At the r2SCAN+rVV10 level, Ir(111) with a top layer of composition Ir0.75Ti0.25 (remark: the added element's arrangement is assumed) shows a d-band center position of Ir in the first atomic layer, with EF as zero of -2.15 eV and a d-band center position of Ti in the first atomic layer, with EF as zero of 0.80 eV. According to rev-vdW-DF2, solid Al(NMe3)H3 (hypothetical molecular crystal isostructural with the Ga analogue, space group R3m, 1 f.u. per primitive cell) (remark: the crystal has an imaginary mode) has a d_avg(Al–N) of 2.015 angstrom, a shortest C···H contact between neighbouring molecules of 2.82 angstrom, a closest approach of hydrogen atoms in different molecules of 2.38 angstrom, a closest approach of carbon atoms in different molecules of 4.09 angstrom and a shortest Al···C contact between neighbouring molecules of 4.36 angstrom. At the PBEsol ΔSCF on r2SCAN+rVV10 geometries level, an O atom (bonded to S, and to Al of the surface) of intact adsorbed SO2 on bare (110) face of NiAl (adsorbed at a surface density of 1.08 × 10¹⁴ per cm²) (remark: its lab check passed, but had no case like this) shows a binding energy of the O 1s photoemission line (zero at the Fermi level, calibrated using one measured line) of 531.05 eV. At the HSE level, interstitial hydrogen close to the interface between pseudomorphic Al0.25Ga0.75N and GaN(0001) (0.1 Å into the Al0.25Ga0.75N from interface 2, the N face, (000-1), of GaN against Al0.25Ga0.75N, bonded to 1 Ga + 1 N at charge +1, bonded to 1 Al + 2 Ga at charge -1) (remark: one site in one model) shows a net spin moment of the cell at charge 0 of 1 μB, an IAO-based partial atomic charge on H at total charge 0 of 0.05 e and a Hirshfeld spin moment of the H atom carrying the most spin, charge state 0 of 0.35 μB. At the PBE0-D3(BJ)/SMD//B3LYP-D4 level, the Si-N cleavage reaction in the SiN_x wet etch by aqueous HCl (model cluster Si(OH)3-NHSiH3) (3 extra explicit H2O, [preassociated etchant] = 1 M, associative mechanism) (remark: this method missed its lab check; the change with temperature is unreliable; ωB97M-V's Si-N barriers are far below those from measured etch rates) shows a log10 k (Eyring, per bond, k in s⁻¹, 80 °C, 1 M preassociated etchant) of 4.2. According to r2SCAN+rVV10, wurtzite Al0.75Sc0.25N with Gd on 8.33% of the cation sites (stress-free, one quasi-random Al32Sc12Gd4N48 cell, single domain) has a clamped-ion piezoelectric coefficient e33 of -0.52 C/m², an e33 (internal-strain contribution) of 2.83 C/m² and an elastic constant C33 without internal-strain relaxation of 366 GPa. At the a collision-limit estimate on r2SCAN-D4//PBE0-D3(BJ) level, the gas-phase reaction AlMeF2 → AlMeF + F (remark: not checked against measurements) shows an upper-bound log10 k(p→∞) at 200 °C, with k in s⁻¹ of -53.7, an upper-bound log10 k(p→∞) at 300 °C, with k in s⁻¹ of -41.3 and an upper-bound log10 k(p→∞) at 400 °C, with k in s⁻¹ of -32.5. According to PBE0-D3(BJ)//ωB97X-D3(BJ), gaseous V(O)Me (name: methyloxovanadium) (remark: the singlet is spin-contaminated, so the true gap is probably about twice this) has a triplet-to-singlet electronic energy change of 0.36 eV. According to HSE06 (partly with r2SCAN force constants), zinc-blende InP [F-43m] has a phonon cutoff frequency of 10.6 THz, a slow S-wave velocity VS2 averaged over propagation directions of 2.65 km/s, an orientation-averaged fast shear wave velocity of 3.07 km/s and a compressional wave speed averaged over propagation directions of 5.09 km/s. According to HSE06 on r2SCAN+rVV10 geometries, S-site-doped 2H-WS2 (P63/mmc) with an atomic ratio P/(S + P) of 1.56% (5.7×10²⁰ cm⁻³) (bulk layered compound, periodic impurities in the neutral charge state, lattice vectors from r2SCAN+rVV10 before doping, SOC off) (remark: not checked against measurements) has a Fermi energy measured down from the top of the valence band in the dopant-free host with as many holes and a uniform neutralizing background of 0.395 eV. At the transition-state theory on rev-vdW-DF2//r2SCAN+rVV10 level, the reaction C-H* + RuO4 → C-(RuO4·H)* on methylated amorphous SiO2 with 2.8 Si-CH3/nm² and 1.4 OH/nm² (model of SiOCH) (supercell area 1.45 nm², p_gas = 10 Pa) (remark: this method missed its lab check on sticking probabilities; a lower, reacted state exists; one patch of a glass that a learned potential made; the slab may have a lower form) shows a common logarithm of the net per-site reaction rate in s⁻¹ at 150 °C, competition from other reactions ignored of -9.5, a common logarithm of the net per-site reaction rate in s⁻¹ at 250 °C, competition from other reactions ignored of -7.7, a common logarithm of the net per-site reaction rate in s⁻¹ at 350 °C, competition from other reactions ignored of -6.4 and a common logarithm of the net per-site reaction rate in s⁻¹ at 450 °C, competition from other reactions ignored of -6.3. According to transition-state theory on rev-vdW-DF2//r2SCAN+rVV10, the reaction PH2(tBu) → C4H10P* + H* (by P-H scission, with the H going to the surface's N or O, opening one of the surface's Si-N bonds; PH2(tBu) = (tert-butyl)phosphine) on amorphous Si2N2O with 1.7 NH2, 3.4 OH and 3.4 NH per nm² (1.18 nm² cell, gas at 10 Pa) (remark: this method missed its lab check on sticking probabilities; its edge-sharing tetrahedra may be unusually reactive; one patch of a glass that a learned potential made; the slab has a lower form) has an Arrhenius Ea of the reaction from the adsorbed state at 250 °C of 1.82 eV, a log10 of the surface reaction rate constant relative to the adsorbed state, k in s⁻¹, T = 250 °C of -6.1, a log10(k_−1/s⁻¹) for the reverse step at 250 °C of -2.7 and a log10 of forward reaction events per site per second at 250 °C, disregarding the reverse reaction of -14.3. At the r2SCAN+rVV10 level, the reaction Mg-O + H2O → Mg-OH + H-O of one molecule with one Mg-O bond in amorphous CaMgSi2O6 (at one 2.02 Å bond picked for a low transition state and for a low product, with the attacked Mg bonded to 5 O, and the leaving O to 1 Si, 1 Mg and 1 Ca at angles of 88° and 118° to the bond) (remark: not checked against measurements; a learned potential made the glass; other bonds change too; the search is unsure in glasses with a metal; includes a lasting rearrangement of the glass) shows an encounter complex energy relative to the infinitely separated molecule and glass of -1.28 eV. At the one-shot HSE06 on r2SCAN+rVV10 orbitals and geometries level, an unsupported (100) nanosheet comprising 6 cationic layers of m-HfO2 (P21/c) (O → 2 F substitution, 2 per 27 Å² on each side) (remark: not checked against measurements; the k-mesh can miss a band edge) shows a mean ionization potential (IP) of the top and bottom surfaces of 7.98 eV, an Eea averaged over the two sides of 2.26 eV and a calculated energy gap (counting any surface states) of 5.7 eV. At the B2GP-PLYP-D3(BJ)//ωB97X-D3(BJ) level, the reaction MoCl(CO)5(g) + e⁻ → MoCl(CO)4⁻(g) + CO(g) (remark: not checked against measurements) shows a thermodynamic threshold (T = 0 K) of -2.54 eV. According to rev-vdW-DF2//r2SCAN+rVV10, the reaction Mo(NMe2)4 → C8H23MoN4* + H* (by C-H scission, on the surface's metal atoms; Mo(NMe2)4 = tetrakis(dimethylamido)molybdenum) on bare (100) face of TiN (1.16 nm² supercell) (remark: r2SCAN+rVV10 missed its lab check on barriers; crowded by its periodic images; the path was followed in a higher electronic state) has an activation barrier from the adsorbed state of 0.07 eV and a transition-state energy referenced to the reactants at infinite separation of -2.44 eV. According to RPBE//rev-vdW-DF2, the reaction Ru(EtCp)(dmpd)* → Ru(EtCp)* + dmpd* on Ru(10-15) precovered with 11.8 H per nm² (1.69 nm² cell, dmpd: 2,4-dimethylpentadienyl) (remark: the reactant is unbound in this method, so this means little) has an Ea from the adsorbed reactant of 0.43 eV. At the DD-PBE0 on HSE06 geometries level, an Y vacancy (V_Y) in cubic Y2O3 (charge 0, spin 1/2, on the Y site with 6 O at a mean 2.28 Å, about C2 symmetry, nucleus: O with 4 Y at 2.29 to 2.31 Å, 2.87 Å from the atom with the most spin, mean of 2 alike) shows a ¹⁷O A_iso of -3.26 MHz, a uniaxial hyperfine constant b of the oxygen-17 nucleus (A∥ = a + 2b) of -2.99 MHz, a nuclear quadrupole coupling constant of ¹⁷O of 0.92 MHz and a Voronoi atomic spin population ρ of 0.016 electrons. At the rev-vdW-DF2 on r2SCAN+rVV10 geometries level, single Hf atom on freestanding graphene with a V3 defect (remark: the same calculation in r2SCAN+rVV10 missed its lab check) shows a maximum binding energy over all sites, relative to the free atom (positive = bound) of 9.04 eV, a transition-state energy relative to the isolated atom, for passage through the sheet of -8.97 eV, an energy of the most strongly bound site measured from the adatom state on the pristine sheet of -7.42 eV and an energy change from an adatom on the pristine sheet to the transition state for crossing the sheet of -7.35 eV. According to detailed balance with unit sticking on optB88-vdW//rev-vdW-DF2, RhCp(CO)2 adsorbed on Al/Rh-terminated RhAl(110) (remark: the same calculation in rev-vdW-DF2 missed its lab check on binding energies) has a log10 k_des (s⁻¹) at 200 °C of -8.5, a log10 k_des (s⁻¹) at 300 °C of -3.8 and a log10 k_des (s⁻¹) at 400 °C of -0.5. At the HISS level, V_O + 1H defect complex in low-density a-InGaZnO4, ρ = 4.75 g cm⁻³ (remark: a learned potential made the glass; not checked against measurements) shows a σ(Em,min) over sites, metal-bound H → OH, q = +1 of 0.40 eV and a standard deviation of the easiest single hop's barrier height over sites, for H hopping from metal to metal in charge state +1 of 0.72 eV. At the r²SCAN level, a Zn atom (bonded to 4 O; 3.61 Å from the defect) at interstitial H (charge -1; as H on metal; nearest metals Zn at 1.6 Å, Zn at 1.8 Å, Zn at 1.9 Å, Zn at 3.3 Å and Zn at 3.4 Å) in amorphous Ga-Zn oxide (Ga:Zn = 1:5) (remark: such values missed their lab check; a learned potential made the glass; usually not the lowest form at this charge) shows a C_Q (e²qQ/h) of ⁶⁷Zn of 16.2 MHz and an asymmetry ηQ of the quadrupole coupling tensor of 0.24. At the PBEsol (partly with r2SCAN force constants) + T-matrix and Boltzmann transport level, Au on C's site in 4H-SiC [P63mc] (4H polytype, hexagonal (h) C site, charge +1, no free-carrier scattering, 1e20 defects/cm³, averaged over directions) (remark: the same calculation in r2SCAN missed its lab check on dopants that give free carriers; the defect's scattering is probably a little low; from a small supercell, whose images affect the defect strongly) shows a LTC at 300 K with a 20 nm boundary MFP of 21.6 W/m·K, a LTC at 300 K with a 100 nm boundary MFP of 40.1 W/m·K and a LTC at 300 K with a 1000 nm boundary MFP of 56.7 W/m·K. At the LC-ωPBE-D3(BJ)/SMD//B3LYP-D4 level, HF-induced scission of the B–O bond of the anionic complex [BF2(OH)-OH]⁻ in the aqueous phase (explicit solvation by 3 further H2O, 1 mol dm⁻³ etchant, direct mechanism involving no adduct, as an alternative to the lowest route found) (remark: this method missed its lab check) shows a Gibbs free energy barrier at 25 °C (largest rise from the reactants or any preceding minimum) of 79.9 kJ mol⁻¹. According to r2SCAN+rVV10//rev-vdW-DF2, cyclo-CCCHCHCHCH adsorbed on Rh(211) (remark: the same calculation in rev-vdW-DF2 missed its lab check; the slab's lower magnetic state isn't used) has a formation energy relative to CH4(g) and H2(g) of 5.95 eV. According to r²SCAN, Si on the Zr site (Si_Zr) in monoclinic ZrO2 (overall spin moment 1 μB when the defect charge is +1, 0 μB when it is 0, metastable arrangement when it is 0) (remark: it has rearranged away from the named sites) has a ΔQ (+1/0) of 2.73 amu^½ Å and a maximum atomic displacement between charge states +1 and 0 of 0.29 angstrom. At the B2GP-PLYP-D3(BJ)//ωB97X-D3(BJ) level, the gas-phase dissociative ionization e⁻ + IrCp(NMe3) → Ir(NMe3) + Cp⁺ + 2 e⁻ (remark: not checked against measurements; spin-contaminated) shows a thermodynamic threshold (T = 0 K) of 11.83 eV. According to r2SCAN-D4//PBE0-D3(BJ), the gas-phase reaction SnMe3(CH2tBu) → SnMe3 + CH2tBu has a ΔH_diss(298 K) of the bond of 251.6 kJ mol⁻¹. According to ωB97X-D3(BJ), gaseous YHEt2⁺ (doublet, rearranged, cation of: diethylhydridoyttrium) has a vibrational zero-point energy of 3.538 eV. According to harmonic transition-state theory on optB88-vdW//rev-vdW-DF2, the reaction AlI* → Al* + I* on Al-terminated γ-TiAl(110) (remark: the same calculation in rev-vdW-DF2 missed its lab check on barriers) has a lg(k_fwd/s⁻¹) at 200 °C of 4.4, a lg(k_fwd/s⁻¹) at 300 °C of 5.9, a lg(k_fwd/s⁻¹) at 400 °C of 6.9, a lg(k_rev/s⁻¹) at 300 °C, site-normalised, unit coverages of 12.0 and a log10 of the reactive uptake coefficient per gas-surface collision at T = 300 °C of 0.0. At the r2SCAN+rVV10 on rescaled rev-vdW-DF2 geometries level, substitutional Sb on the Si site 0.6 Å below the Ni-terminated δ-Ni2Si(100) surface (antimony atom shifts off its nominal site on relaxing, crystal axes b < a < c) (remark: the same calculation in rev-vdW-DF2 missed its lab check on pure metals) shows an energy of the impurity at this site relative to the same kind of site 3.5 Å deep (negative means more stable here) of -2.11 eV. According to transition-state theory on RPBE//r2SCAN+rVV10, the reaction Cl* + H* → HCl(g) (recombinative desorption) at the two atoms of one dimer (Si-Cl and Si-H) on otherwise H-saturated Si(001)-2×1 with in-plane strain ε∥ = −3.0% (2.22 nm² surface cell) (remark: r2SCAN+rVV10 missed its lab check on barriers; the products lie above the transition state; the saddle may be that of another motion) has a log10 of the rate constant in s⁻¹ at 400 °C of -3.8, a log10 of the rate constant in s⁻¹ at 600 °C of 0.5, a log10 of the rate constant in s⁻¹ at 800 °C of 3.1 and a log10 of the rate constant in s⁻¹ at 1000 °C of 5.0.